Relaxed structures from a DFT study of interstitial Pd at the 90° Shockley partial in Ge (Fd-3m)

They can include metastable forms and reference structures, such as a clean host or a free molecule. Learned potentials proposed many of the starting structures, and made any amorphous part.

The defect in the dipole's cell (Ge576Pd), relaxed in r2SCAN:
577
Lattice="19.6782 -19.7375 0.0104 21.9969 19.7375 -0.0297 0 0 16.0607" pbc="T T T"
Ge 20.52 -16.854 0.02
Ge 22.798 -16.016 0.016
Ge 15.74 -13.561 0.014
Ge 22.7 -13.559 0.01
Ge 18.058 -12.734 0.015
Ge 24.978 -12.693 0.007
Ge 11.006 -10.287 0.023
Ge 18.024 -10.267 0.011
Ge 24.949 -10.251 0.003
Ge 20.345 -9.448 0.008
Ge 20.374 -6.986 0.008
Ge 27.268 -6.994 -0.006
Ge 15.731 -6.157 0.003
Ge 22.698 -6.163 0.004
Ge 29.575 -6.194 0.015
Ge 8.61 -6.144 0.011
Ge 36.32 -3.798 -0.013
Ge 8.526 -3.668 -0.002
Ge 15.832 -3.688 0.003
Ge 22.801 -3.701 0.005
Ge 29.607 -3.749 0.023
Ge 3.827 -2.878 0.02
Ge 18.204 -2.878 0.002
Ge 25.132 -2.878 -0.005
Ge 18.519 -0.425 0.011
Ge 1.13 0.415 0.03
Ge 20.852 0.419 -0.008
Ge 35.53 2.826 0.015
Ge 7.678 2.917 -0.006
Ge 21.148 2.872 0.004
Ge 14.359 3.019 0.016
Ge 30.626 3.584 0.034
Ge 23.494 3.702 0.005
Ge 37.834 3.711 -0.004
Ge 16.661 3.765 0.002
Ge 30.651 6.088 0.017
Ge 16.721 6.201 0.004
Ge 23.607 6.164 0.001
Ge 32.995 6.949 0.002
Ge 19.026 7.009 -0.002
Ge 25.949 6.974 0.005
Ge 25.981 9.444 0
Ge 12.159 9.456 -0.015
Ge 19.045 9.457 0
Ge 14.459 10.253 0.021
Ge 21.349 10.283 -0.008
Ge 28.314 10.26 0.012
Ge 21.312 12.74 -0.011
Ge 28.288 12.738 -0.003
Ge 16.719 13.506 -0.014
Ge 23.617 13.564 -0.011
Ge 23.52 16.024 -0.014
Ge 18.891 16.836 -0.015
Ge 31.917 -2.985 0.144
Ge 3.496 -0.415 0.081
Ge 7.951 0.448 0.071
Ge 14.432 12.685 0.053
Ge 13.925 0.642 0.274
Ge 32.477 -0.641 0.669
Ge 11.605 0.648 1.304
Ge 34.781 -0.631 1.734
Ge 11.045 3.001 1.841
Ge 12.197 -6.081 1.944
Ge 12.232 -3.576 1.876
Ge 24.338 0.406 1.939
Ge 8.719 7.066 1.937
Ge 17.055 -16.851 2.019
Ge 19.349 -16.013 2.023
Ge 19.24 -13.555 2.018
Ge 26.128 -13.527 1.999
Ge 14.507 -12.793 2.02
Ge 21.542 -12.73 2.015
Ge 14.503 -10.296 2.012
Ge 21.505 -10.273 2.012
Ge 28.378 -10.25 1.981
Ge 16.842 -9.462 2.02
Ge 30.691 -9.497 2
Ge 9.836 -9.431 2.031
Ge 23.808 -9.439 2.012
Ge 30.682 -7.079 2.006
Ge 16.874 -6.982 2.022
Ge 23.833 -6.987 2.01
Ge 9.842 -6.923 2.015
Ge 19.219 -6.169 2.017
Ge 26.143 -6.17 2.002
Ge 5.032 -3.689 2.034
Ge 19.324 -3.701 2.021
Ge 26.232 -3.716 2.004
Ge 35.217 -3.019 2.013
Ge 21.672 -2.874 2.009
Ge 28.544 -2.913 2.039
Ge 7.354 -2.828 2.044
Ge 14.677 -2.815 1.988
Ge 28.798 -0.45 1.955
Ge 21.965 -0.419 1.991
Ge 17.49 0.425 2.04
Ge 39.375 0.421 1.984
Ge 4.276 2.886 2.014
Ge 17.717 2.882 2.016
Ge 24.658 2.859 1.996
Ge 34.176 3.535 2.005
Ge 27.055 3.643 1.992
Ge 20.038 3.708 2.013
Ge 6.518 3.769 1.98
Ge 13.274 3.897 1.997
Ge 27.128 6.126 1.999
Ge 34.161 6.057 1.998
Ge 20.144 6.166 2.008
Ge 13.3 6.302 2.01
Ge 29.491 6.921 2.04
Ge 15.61 7.032 2.012
Ge 22.464 6.996 2.007
Ge 29.507 9.426 2.017
Ge 15.612 9.458 2.022
Ge 22.497 9.458 2.005
Ge 17.903 10.281 2.009
Ge 24.819 10.28 2.004
Ge 17.864 12.724 2.008
Ge 24.793 12.747 2.001
Ge 20.151 13.556 1.999
Ge 27.114 13.579 2.004
Ge 20.049 16.006 1.991
Ge 22.328 16.847 1.992
Ge 22.021 19.31 2.002
Ge 32.969 -6.284 2.096
Ge 15.177 -0.384 2.086
Ge 4.672 0.433 2.087
Ge 31.713 2.761 2.111
Ge 32.952 -3.862 2.15
Ge 7.085 -0.357 2.197
Ge 31.092 0.352 2.398
Ge 11.741 -0.357 3.608
Ge 35.761 0.354 3.821
Ge 11.129 -2.764 3.911
Ge 38.176 -0.436 3.929
Ge 27.663 0.378 3.941
Ge 9.891 3.853 3.862
Ge 9.875 6.275 3.92
Ge 20.529 -16.849 4.025
Ge 22.804 -16.008 4.028
Ge 15.732 -13.582 4.02
Ge 22.695 -13.558 4.023
Ge 18.053 -12.748 4.023
Ge 24.982 -12.728 4.016
Ge 11.007 -10.3 4.03
Ge 18.023 -10.282 4.021
Ge 24.94 -10.285 4.014
Ge 20.345 -9.459 4.019
Ge 27.232 -9.468 3.997
Ge 13.335 -9.427 4.01
Ge 20.376 -6.997 4.018
Ge 27.232 -7.041 4.007
Ge 13.35 -6.922 3.986
Ge 29.541 -6.311 4.009
Ge 22.695 -6.166 4.016
Ge 8.68 -6.054 4.034
Ge 15.713 -6.129 4.027
Ge 29.565 -3.907 4.021
Ge 36.328 -3.771 4.048
Ge 22.797 -3.709 4.011
Ge 15.787 -3.647 4.035
Ge 8.668 -3.533 4.025
Ge 3.798 -2.889 4.032
Ge 18.181 -2.862 4.03
Ge 25.118 -2.886 4.005
Ge 3.479 -0.424 4.036
Ge 25.348 -0.429 3.985
Ge 1.154 0.425 4.01
Ge 20.872 0.417 4.034
Ge 28.165 2.81 4.04
Ge 35.497 2.826 3.977
Ge 14.294 2.908 3.982
Ge 21.164 2.872 4.015
Ge 7.626 3.015 4.015
Ge 16.606 3.712 4.019
Ge 23.514 3.698 4.004
Ge 37.82 3.687 3.985
Ge 16.698 6.166 4.02
Ge 23.621 6.166 4.007
Ge 33 6.928 4.016
Ge 19.007 6.986 4.015
Ge 25.967 6.978 4.004
Ge 12.162 7.07 4.014
Ge 19.034 9.438 4.014
Ge 12.153 9.487 4.019
Ge 26.001 9.459 4.006
Ge 14.467 10.239 4.036
Ge 21.338 10.271 4.013
Ge 28.34 10.293 4.016
Ge 21.303 12.728 4.008
Ge 28.336 12.79 4.007
Ge 16.716 13.524 4.025
Ge 23.606 13.553 4.006
Ge 23.501 16.01 4
Ge 18.896 16.848 3.996
Ge 18.499 -0.409 4.087
Ge 14.035 0.447 4.064
Ge 30.612 3.576 4.146
Ge 30.646 6.081 4.082
Ge 14.449 12.659 4.067
Ge 31.795 -3.013 4.168
Ge 8.051 0.626 4.301
Ge 31.232 -0.659 4.689
Ge 10.36 0.639 5.343
Ge 28.92 -0.654 5.746
Ge 34.893 -0.448 5.936
Ge 39.355 0.411 5.934
Ge 10.924 2.981 5.871
Ge 17.049 -16.861 6.016
Ge 19.344 -16.025 6.027
Ge 19.23 -13.565 6.034
Ge 26.125 -13.512 6.038
Ge 14.558 -12.737 6.027
Ge 21.533 -12.741 6.032
Ge 14.529 -10.26 6.014
Ge 21.494 -10.284 6.03
Ge 28.384 -10.262 5.999
Ge 23.797 -9.459 6.021
Ge 30.684 -9.466 6.034
Ge 9.837 -9.444 6.04
Ge 16.862 -9.445 6.026
Ge 16.891 -6.976 6.023
Ge 23.814 -7.011 6.024
Ge 30.676 -7.047 6.041
Ge 9.843 -6.938 6.036
Ge 19.232 -6.166 6.025
Ge 26.118 -6.208 6.015
Ge 12.191 -6.091 6.011
Ge 26.174 -3.772 6.016
Ge 5.014 -3.712 6.028
Ge 19.34 -3.705 6.023
Ge 12.219 -3.587 5.986
Ge 28.476 -3.031 6.001
Ge 21.686 -2.874 6.022
Ge 35.159 -2.918 6.03
Ge 7.316 -2.823 6.021
Ge 21.983 -0.422 6.034
Ge 24.317 0.42 6.014
Ge 4.276 2.899 6.027
Ge 17.706 2.874 6.029
Ge 24.634 2.873 6.023
Ge 13.234 3.743 5.998
Ge 20.037 3.699 6.02
Ge 27.008 3.681 6.025
Ge 34.333 3.671 6.02
Ge 6.525 3.791 6.042
Ge 34.236 6.145 6.016
Ge 13.268 6.188 6.006
Ge 20.142 6.161 6.021
Ge 27.111 6.152 6.024
Ge 8.734 7.044 5.955
Ge 15.574 6.99 6.029
Ge 22.467 6.983 6.017
Ge 15.593 9.43 6.044
Ge 22.498 9.446 6.017
Ge 29.498 9.448 6.032
Ge 17.893 10.253 6.022
Ge 24.82 10.265 6.015
Ge 17.863 12.698 6.021
Ge 24.788 12.732 6.011
Ge 20.145 13.557 6.013
Ge 27.106 13.56 6.013
Ge 20.053 16.015 6.008
Ge 22.336 16.851 6.008
Ge 22.04 19.318 5.979
Ge 32.977 -6.279 6.077
Ge 32.947 -3.861 6.124
Ge 14.632 -2.814 6.068
Ge 6.804 -0.385 6.13
Ge 4.502 0.432 6.068
Ge 17.32 0.43 6.096
Ge 32.011 2.796 6.123
Ge 29.466 6.958 6.057
Ge 14.894 -0.346 6.203
Ge 32.609 0.382 6.388
Ge 10.229 -0.39 7.622
Ge 10.85 -2.803 7.917
Ge 27.946 0.334 7.85
Ge 36.044 0.396 7.899
Ge 9.892 3.842 7.912
Ge 20.513 -16.854 8.043
Ge 22.793 -16.018 8.043
Ge 15.747 -13.555 8.04
Ge 22.697 -13.561 8.04
Ge 18.063 -12.729 8.044
Ge 24.975 -12.697 8.037
Ge 11.01 -10.297 8.049
Ge 18.027 -10.263 8.04
Ge 24.945 -10.256 8.033
Ge 13.347 -9.453 8.025
Ge 20.348 -9.447 8.038
Ge 27.245 -9.443 8.007
Ge 13.377 -6.965 8.002
Ge 20.375 -6.985 8.038
Ge 27.258 -7.006 8.023
Ge 15.732 -6.158 8.033
Ge 22.698 -6.163 8.033
Ge 29.562 -6.212 8.043
Ge 8.611 -6.145 8.041
Ge 29.584 -3.774 8.048
Ge 36.308 -3.775 8.023
Ge 8.527 -3.668 8.029
Ge 15.833 -3.688 8.033
Ge 22.801 -3.702 8.034
Ge 18.205 -2.878 8.032
Ge 25.133 -2.882 8.024
Ge 18.521 -0.426 8.04
Ge 25.518 -0.438 7.957
Ge 38.34 -0.435 7.974
Ge 20.855 0.418 8.02
Ge 28.212 2.803 7.989
Ge 35.589 2.842 8.002
Ge 7.676 2.917 8.026
Ge 21.152 2.871 8.032
Ge 14.359 3.02 8.047
Ge 30.632 3.57 8.047
Ge 23.5 3.701 8.031
Ge 37.876 3.721 8.001
Ge 16.661 3.766 8.034
Ge 30.655 6.079 8.047
Ge 16.721 6.202 8.036
Ge 23.609 6.163 8.03
Ge 9.867 6.263 7.965
Ge 33.001 6.932 8.022
Ge 12.165 7.037 8.008
Ge 19.026 7.009 8.03
Ge 25.952 6.972 8.033
Ge 25.982 9.442 8.029
Ge 12.159 9.458 8.015
Ge 19.045 9.457 8.032
Ge 21.349 10.282 8.023
Ge 28.315 10.258 8.041
Ge 21.312 12.74 8.02
Ge 28.289 12.737 8.027
Ge 16.712 13.522 8.019
Ge 23.617 13.564 8.019
Ge 23.52 16.025 8.017
Ge 18.889 16.836 8.012
Ge 31.885 -3.018 8.147
Ge 3.827 -2.878 8.051
Ge 3.495 -0.414 8.112
Ge 1.129 0.416 8.06
Ge 7.951 0.449 8.103
Ge 14.458 10.257 8.051
Ge 14.43 12.689 8.083
Ge 13.925 0.642 8.305
Ge 32.416 -0.672 8.628
Ge 11.606 0.649 9.335
Ge 34.733 -0.611 9.681
Ge 12.232 -3.577 9.906
Ge 11.045 3.002 9.871
Ge 17.061 -16.844 10.045
Ge 19.24 -13.553 10.05
Ge 26.126 -13.527 10.029
Ge 21.542 -12.731 10.045
Ge 14.506 -10.295 10.041
Ge 21.504 -10.274 10.042
Ge 28.376 -10.25 10.012
Ge 30.69 -9.496 10.031
Ge 23.805 -9.443 10.043
Ge 30.679 -7.078 10.037
Ge 23.828 -6.993 10.041
Ge 9.844 -6.928 10.044
Ge 19.221 -6.168 10.048
Ge 26.136 -6.18 10.033
Ge 12.197 -6.083 9.974
Ge 26.221 -3.73 10.036
Ge 35.189 -2.992 10.05
Ge 21.675 -2.875 10.04
Ge 14.677 -2.816 10.018
Ge 28.763 -0.479 10
Ge 21.967 -0.42 10.021
Ge 24.341 0.404 9.969
Ge 39.371 0.429 9.999
Ge 4.269 2.886 10.045
Ge 17.719 2.881 10.046
Ge 24.658 2.857 10.025
Ge 27.054 3.641 10.022
Ge 34.297 3.552 10.012
Ge 20.04 3.706 10.041
Ge 6.513 3.768 10.011
Ge 13.274 3.898 10.028
Ge 27.129 6.124 10.029
Ge 34.16 6.067 10.037
Ge 20.145 6.164 10.037
Ge 13.3 6.303 10.04
Ge 15.609 7.036 10.044
Ge 22.465 6.995 10.036
Ge 8.718 7.066 9.967
Ge 29.508 9.422 10.046
Ge 22.498 9.457 10.035
Ge 17.901 10.285 10.039
Ge 24.82 10.279 10.033
Ge 17.86 12.73 10.036
Ge 24.793 12.746 10.031
Ge 20.149 13.556 10.029
Ge 27.114 13.579 10.034
Ge 20.048 16.006 10.018
Ge 22.327 16.847 10.022
Ge 22.017 19.31 10.031
Ge 19.354 -16.011 10.053
Ge 14.513 -12.793 10.05
Ge 16.845 -9.46 10.051
Ge 9.839 -9.438 10.057
Ge 16.876 -6.98 10.053
Ge 32.965 -6.276 10.125
Ge 5.032 -3.689 10.065
Ge 19.326 -3.701 10.051
Ge 28.532 -2.936 10.07
Ge 7.354 -2.827 10.074
Ge 15.177 -0.385 10.115
Ge 4.67 0.434 10.118
Ge 17.491 0.424 10.069
Ge 29.492 6.915 10.07
Ge 15.61 9.463 10.054
Ge 32.93 -3.851 10.173
Ge 7.084 -0.356 10.228
Ge 31.654 2.765 10.156
Ge 31.067 0.329 10.409
Pd 33.584 1.29 10.859
Ge 11.741 -0.357 11.638
Ge 11.129 -2.765 11.941
Ge 38.19 -0.435 11.948
Ge 35.783 0.394 11.934
Ge 9.89 3.854 11.892
Ge 24.981 -12.729 12.047
Ge 24.94 -10.285 12.046
Ge 27.232 -9.468 12.028
Ge 13.336 -9.43 12.04
Ge 20.377 -6.994 12.05
Ge 27.231 -7.042 12.039
Ge 13.35 -6.924 12.017
Ge 29.541 -6.311 12.043
Ge 22.696 -6.166 12.048
Ge 22.797 -3.709 12.044
Ge 25.118 -2.889 12.039
Ge 25.341 -0.432 12.02
Ge 1.148 0.426 12.041
Ge 27.654 0.377 11.983
Ge 14.295 2.908 12.011
Ge 21.164 2.871 12.045
Ge 7.625 3.016 12.045
Ge 16.607 3.712 12.048
Ge 23.514 3.698 12.034
Ge 37.869 3.708 12.034
Ge 16.699 6.166 12.049
Ge 23.621 6.166 12.037
Ge 9.875 6.277 11.951
Ge 19.008 6.986 12.043
Ge 25.967 6.978 12.034
Ge 12.161 7.072 12.045
Ge 19.035 9.438 12.041
Ge 26.001 9.459 12.035
Ge 21.338 10.271 12.042
Ge 28.34 10.292 12.044
Ge 21.303 12.729 12.038
Ge 28.337 12.79 12.036
Ge 23.606 13.553 12.035
Ge 23.5 16.01 12.029
Ge 18.894 16.848 12.023
Ge 20.521 -16.849 12.063
Ge 22.798 -16.009 12.062
Ge 15.743 -13.567 12.054
Ge 22.694 -13.559 12.054
Ge 18.061 -12.738 12.056
Ge 11.006 -10.304 12.061
Ge 18.029 -10.274 12.053
Ge 20.349 -9.455 12.051
Ge 8.681 -6.056 12.062
Ge 15.713 -6.13 12.058
Ge 29.563 -3.907 12.058
Ge 36.32 -3.758 12.074
Ge 15.787 -3.648 12.065
Ge 8.669 -3.534 12.054
Ge 3.797 -2.888 12.061
Ge 18.182 -2.863 12.06
Ge 3.475 -0.424 12.067
Ge 18.499 -0.41 12.116
Ge 14.035 0.446 12.094
Ge 20.872 0.416 12.064
Ge 28.145 2.81 12.079
Ge 35.545 2.884 12.074
Ge 30.637 6.075 12.117
Ge 32.992 6.922 12.058
Ge 12.153 9.49 12.051
Ge 14.465 10.248 12.068
Ge 14.444 12.671 12.099
Ge 16.712 13.534 12.052
Ge 31.793 -3.012 12.207
Ge 30.583 3.568 12.197
Ge 8.051 0.627 12.331
Ge 31.239 -0.659 12.729
Ge 10.361 0.64 13.373
Ge 28.92 -0.648 13.785
Ge 10.925 2.981 13.9
Ge 14.529 -10.258 14.047
Ge 28.385 -10.26 14.031
Ge 26.12 -6.206 14.048
Ge 12.191 -6.091 14.041
Ge 12.219 -3.588 14.016
Ge 28.48 -3.025 14.038
Ge 34.906 -0.454 14.021
Ge 24.31 0.422 14.047
Ge 39.347 0.413 13.971
Ge 13.234 3.743 14.028
Ge 13.268 6.188 14.036
Ge 8.734 7.045 13.986
Ge 22.467 6.984 14.046
Ge 22.498 9.446 14.046
Ge 17.893 10.252 14.048
Ge 24.82 10.265 14.045
Ge 17.864 12.695 14.044
Ge 24.787 12.732 14.04
Ge 20.144 13.558 14.042
Ge 27.106 13.56 14.042
Ge 20.052 16.017 14.038
Ge 22.335 16.851 14.037
Ge 22.037 19.317 14.011
Ge 17.046 -16.859 14.074
Ge 19.342 -16.024 14.075
Ge 19.231 -13.564 14.067
Ge 26.126 -13.511 14.069
Ge 14.558 -12.735 14.061
Ge 21.534 -12.74 14.064
Ge 21.495 -10.283 14.062
Ge 23.798 -9.458 14.053
Ge 30.685 -9.463 14.067
Ge 9.836 -9.443 14.07
Ge 16.863 -9.443 14.058
Ge 16.891 -6.975 14.054
Ge 23.815 -7.01 14.056
Ge 30.678 -7.043 14.074
Ge 9.842 -6.937 14.066
Ge 32.977 -6.269 14.115
Ge 19.232 -6.165 14.056
Ge 26.177 -3.77 14.051
Ge 5.014 -3.712 14.058
Ge 19.339 -3.704 14.055
Ge 21.685 -2.874 14.054
Ge 35.166 -2.922 14.069
Ge 7.316 -2.824 14.05
Ge 14.632 -2.814 14.098
Ge 21.978 -0.422 14.066
Ge 4.501 0.432 14.098
Ge 17.32 0.429 14.126
Ge 4.276 2.899 14.059
Ge 17.706 2.873 14.058
Ge 24.625 2.874 14.058
Ge 20.037 3.699 14.05
Ge 26.995 3.685 14.061
Ge 34.321 3.695 14.081
Ge 6.525 3.792 14.073
Ge 20.142 6.161 14.05
Ge 27.107 6.155 14.056
Ge 34.23 6.161 14.065
Ge 15.574 6.991 14.057
Ge 29.462 6.963 14.089
Ge 15.593 9.431 14.072
Ge 29.496 9.451 14.062
Ge 32.95 -3.848 14.166
Ge 6.804 -0.385 14.159
Ge 14.894 -0.346 14.233
Ge 32.002 2.799 14.163
Ge 32.618 0.383 14.445
Ge 10.229 -0.39 15.651
Ge 10.85 -2.803 15.947
Ge 27.939 0.342 15.88
Ge 9.894 3.841 15.941
Ge 27.251 -9.434 16.038
Ge 13.377 -6.963 16.033
Ge 25.514 -0.433 15.989
Ge 38.343 -0.433 16.018
Ge 36.04 0.385 15.986
Ge 28.209 2.81 16.018
Ge 9.867 6.262 15.995
Ge 12.166 7.036 16.038
Ge 13.345 -9.451 16.057
